First-principles data

| formula | system | functional | remark | result |
|---|---|---|---|---|
| amorphous Al2O3 with 7.2 OH/nm² | reaction AcOH → OAc* + H* (by O-H scission; AcOH = acetic acid), lateral cell area 1.11 nm², under 10 Pa of gas | transition-state theory on ωB97M-V//r²SCAN+rVV10 | r2SCAN+rVV10 missed its lab check on sticking probabilities; includes a surface proton's move; one patch of a glass that a learned potential made; the slab has a lower form | log10 of the rate constant of the reaction from the adsorbed state in s⁻¹ (250 °C) 10.6 |
| bare Ru(0001) | reaction Ti(NMe2)4 → Ti(NMe2)3* + NMe2* (Ti(NMe2)4 = tetrakis(dimethylamido)titanium) at a full inhibitor layer of acetic acid (bound by AcOH → C2H3O2* + ½ H2; 7.6 per nm²), 1.57 nm² cell, gas at 10 Pa | transition-state theory on rev-vdW-DF2//r²SCAN+rVV10 | not checked against measurements; from a constrained structure, not a true saddle; its electronic state is in doubt; the inhibitors move aside, over an unknown barrier; with estimated vibrations | log10 of the rate constant of the reaction from the adsorbed state in s⁻¹ (250 °C) -55.3 |
| disordered RuO2 layer on Ru(0001), with 3.8 OH per nm² (a model of ruthenium's native oxide) | reaction O-H* + Ru(tmm)(CO)3 → O-Ru(CO)3(tmm·H)* (Ru(tmm)(CO)3 = tricarbonyl(trimethylenemethane)ruthenium) at a full inhibitor layer of butanethiol (bound by BuSH + OH* → C4H9S* + H2O; 3.8 per nm²), less one molecule per cell,, lateral cell area 1.57 nm², under 10 Pa of gas | transition-state theory on rev-vdW-DF2//r²SCAN+rVV10 | not checked against measurements; a higher saddle may lie on the way; an unconfirmed saddle; its electronic state is in doubt; one patch of a glass that a learned potential made; the reference layer relaxed to a lower form; with estimated vibrations | log10 of the rate constant of the reaction from the adsorbed state in s⁻¹ (250 °C) -5.1 |
| amorphous TiO2 with 4.1 OH per nm² | reaction butanal → C4H7O* + H* (as an enolate), 1.46 nm² cell, gas at 10 Pa | transition-state theory on HSE06-D3(BJ)//r²SCAN+rVV10 | r2SCAN+rVV10 missed its lab check on sticking probabilities; one patch of a glass that a learned potential made; with estimated vibrations | log10 of the rate constant of the reaction from the adsorbed state in s⁻¹ (250 °C) 1.0 |
| amorphous SiO2 with 4.1 OH/nm² | reaction hexyne → C6H10(HO)* (in which the surface's Si-O bond parts, with what it took from the surface in brackets; hexyne = 3-hexyne), lateral cell area 1.45 nm², under 10 Pa of gas | transition-state theory on optB88-vdW//r²SCAN+rVV10 | r2SCAN+rVV10 missed its lab check on sticking probabilities; one patch of a glass that a learned potential made; the slab has a lower form; with estimated vibrations | log10 of the rate constant of the reaction from the adsorbed state in s⁻¹ (250 °C) -7.0 |
| a-Si3N4 surface bearing 4.3 NH2 groups and 4.3 NH groups per nm² | reaction [C4H11N]* + HfCl4 → [C4H11N]·HfCl4 at a full inhibitor layer of butylamine (bound by BuNH2 → C4H11N*; 1.7 per nm²), less one molecule per cell,, lateral cell area 1.16 nm², under 10 Pa of gas | transition-state theory on ωB97M-V//r²SCAN+rVV10 | not checked against measurements; its edge-sharing tetrahedra may be unusually reactive; one patch of a glass that a learned potential made; the reference layer relaxed to a lower form; the slab has a lower form; with estimated vibrations | log10 of the rate constant of the reaction from the adsorbed state in s⁻¹ (250 °C) -9.8 |
| amorphous HfO2 with 6.7 OH per nm² | reaction MoO2Cl2 → MoO2Cl* + Cl* at a full inhibitor layer of butanethiol (bound by BuSH + OH* → C4H9S* + H2O; 3.3 per nm²), less one molecule per cell,, 1.19 nm² cell, gas at 10 Pa | transition-state theory on ωB97M-V//r²SCAN+rVV10 | not checked against measurements; from a constrained structure, not a true saddle; one patch of a glass that a learned potential made; with estimated vibrations | log10 of the rate constant of the reaction from the adsorbed state in s⁻¹ (400 °C) 11.3 |
| amorphous MoO3 surface bearing 4.1 OH groups per square nanometer, a model of the native oxide on Mo metal | reaction C3H9Si* + H2 → C3H10Si + H* at a full inhibitor layer of (dimethylamino)trimethylsilane (bound by SiMe3(NMe2) + H* → SiC3H9* + C2H7N; 2.7 per nm²), lateral cell area 1.46 nm², under 10 Pa of gas | transition-state theory on HSE06-D3(BJ)//r²SCAN+rVV10 | r2SCAN+rVV10 missed its lab check on layers' densities and losses; one patch of a glass that a learned potential made; with estimated vibrations | log10 of the rate constant of the reaction from the adsorbed state in s⁻¹ (250 °C) -11.3 |
| amorphous Ta2O5 with 4.7 OH/nm² | reaction [C2H3O2]* + HfCl4 → Cl* + [C2H3O2]HfCl3* at a full inhibitor layer of acetic acid (bound by AcOH + OH* → C2H3O2* + H2O; 3.9 per nm²), less one molecule per cell,, lateral cell area 1.27 nm², under 10 Pa of gas | transition-state theory on ωB97M-V//r²SCAN+rVV10 | not checked against measurements; from a constrained structure, not a true saddle; one patch of a glass that a learned potential made; the slab has a lower form; with estimated vibrations | log10 of the rate constant of the reaction from the adsorbed state in s⁻¹ (250 °C) 10.5 |
| clean (110) surface of tungsten | reaction Mo(NtBu)2(NMe2)2 → Mo(NtBu)(NMe2)2* + NtBu* (Mo(NtBu)2(NMe2)2 = bis(tert-butylimido)bis(dimethylamido)molybdenum) at a full inhibitor layer of acetylacetone (enol) (bound by Hacac → C5H7O2* + ½ H2; 2.7 per nm²), less one molecule per cell,, lateral cell area 1.48 nm², under 10 Pa of gas | transition-state theory on rev-vdW-DF2//r²SCAN+rVV10 | not checked against measurements; the inhibitors move aside, over an unknown barrier; with estimated vibrations | log10 of the rate constant of the reaction from the adsorbed state in s⁻¹ (250 °C) -1.5 |
| amorphous Si2N2O with 1.7 NH2, 3.4 OH and 3.4 NH per nm² | reaction N-H* + PH3 → N-PH2* + H2, 1.18 nm² cell, gas at 10 Pa | transition-state theory on optB88-vdW//r²SCAN+rVV10 | r2SCAN+rVV10 missed its lab check on sticking probabilities; its edge-sharing tetrahedra may be unusually reactive; one patch of a glass that a learned potential made; the slab has a lower form | log10 of the rate constant of the reaction from the adsorbed state in s⁻¹ (250 °C) -11.0 |
| TiN(100) (clean surface) | reaction [C5H8O2]H* + RuO4 → [C5H8O2]ORuO2(OH)* at a full inhibitor layer of pivalic acid (bound by tBuCOOH → C5H9O2* + ½ H2; 3.9 per nm²), lateral cell area 1.78 nm², under 10 Pa of gas | transition-state theory on optB88-vdW//r²SCAN+rVV10 | not checked against measurements; an unconfirmed saddle; each molecule is taken to wait as the bound ion; its electronic state is in doubt; the adsorbed precursor is ionized, so this holds only at about one per cell; the reference layer relaxed to a lower form; with estimated vibrations | log10 of the rate constant of the reaction from the adsorbed state in s⁻¹ (250 °C) -3.3 |
| wurtzite CoO(0001) with 5.7 bridging OH per nm² (a model of cobalt's native oxide) | reaction OH* + H2 → H* + H2O, 1.40 nm² cell, gas at 10 Pa | transition-state theory on rev-vdW-DF2//r²SCAN+rVV10 | r2SCAN+rVV10 missed its lab check on barriers; this method nearly closes the oxide's gap; with estimated vibrations | log10 of the rate constant of the reaction from the adsorbed state in s⁻¹ (250 °C) 8.5 |
| Si(100)-(2×1), with one H on each dimer atom, carrying the product of MoO2Br2 → MoOBr2(H)* + O* (with what it took from the surface in brackets) | reaction MoHOBr2* + H2 → MoH2Br2(OH)*, lateral cell area 1.18 nm², under 10 Pa of gas | transition-state theory on optB88-vdW//r²SCAN+rVV10 | not checked against measurements; a higher saddle may lie on the way; with estimated vibrations | log10 of the rate constant of the reaction from the adsorbed state in s⁻¹ (250 °C) -5.1 |
| clean (110) surface of molybdenum | reaction GaMe3 → C3H8Ga* + H* (by C-H scission; GaMe3 = trimethylgallium) at a full inhibitor layer of (dimethylamino)trimethylsilane (bound by SiMe3(NMe2) → SiC5H14N* + ½ H2; 2.0 per nm²), lateral cell area 1.54 nm², under 10 Pa of gas | transition-state theory on rev-vdW-DF2//r²SCAN+rVV10 | not checked against measurements; from a constrained structure, not a true saddle; other bonds change too; the inhibitors move aside, over an unknown barrier; the top may be a constrained point on the way into the layer; with estimated vibrations | log10 of the rate constant of the reaction from the adsorbed state in s⁻¹ (250 °C) 4.6 |
| clean (0001) surface of cobalt | reaction [C6H5N]H* + Hf(NMe2)4 → [C6H5N]Hf(NMe2)3* + HNMe2 (Hf(NMe2)4 = tetrakis(dimethylamido)hafnium) at a full inhibitor layer of aniline (bound by aniline → C6H6N* + ½ H2; 2.0 per nm²), lateral cell area 1.47 nm², under 10 Pa of gas | transition-state theory on optB88-vdW//r²SCAN+rVV10 | not checked against measurements; an unconfirmed saddle; with estimated vibrations | log10 of the rate constant of the reaction from the adsorbed state in s⁻¹ (250 °C) 1.7 |
| clean (111) surface of copper | reaction [C4H9S]* + Ru(dmbd)(CO)3 → [C4H9S]Ru(dmbd)(CO)2* + CO (Ru(dmbd)(CO)3 = tricarbonyl(2,3-dimethylbutadiene)ruthenium) at a full inhibitor layer of butanethiol (bound by BuSH → C4H9S* + ½ H2; 6.1 per nm²), less one molecule per cell,, lateral cell area 1.48 nm², under 10 Pa of gas | transition-state theory on optB88-vdW//r²SCAN+rVV10 | not checked against measurements; a higher saddle may lie on the way; a spectator ligand has slipped on or left its metal; with estimated vibrations | log10 of the rate constant of the reaction from the adsorbed state in s⁻¹ (250 °C) -24.4 |
| hydroxylated (-111) surface of monoclinic ZrO2, with 4.5 bridging OH groups per nm² | reaction O-H* + MoCl5 → O-MoCl4* + HCl at a full inhibitor layer of (dimethylamino)trimethylsilane (bound by SiMe3(NMe2) + H* → SiC3H9* + C2H7N; 3.0 per nm²), lateral cell area 1.33 nm², under 10 Pa of gas | transition-state theory on rev-vdW-DF2//r²SCAN+rVV10 | not checked against measurements; from a constrained structure, not a true saddle; with estimated vibrations | log10 of the rate constant of the reaction from the adsorbed state in s⁻¹ (400 °C) -6.8 |
| a-WO3 surface (4.1 OH nm⁻²) representing the native oxide of tungsten | reaction [C2H3O2]* + Hf(NMe2)4 → NMe2* + [C2H3O2]Hf(NMe2)3 (Hf(NMe2)4 = tetrakis(dimethylamido)hafnium) at a full inhibitor layer of acetic acid (bound by AcOH + OH* → C2H3O2* + H2O; 3.4 per nm²), less one molecule per cell,, lateral cell area 1.46 nm², under 10 Pa of gas | transition-state theory on HSE06-D3(BJ)//r²SCAN+rVV10 | not checked against measurements; from a constrained structure, not a true saddle; its electronic state is in doubt; may be too low, as electrons probably enter the slab's coarsely sampled conduction band; one patch of a glass that a learned potential made; with estimated vibrations | log10 of the rate constant of the reaction from the adsorbed state in s⁻¹ (250 °C) -7.0 |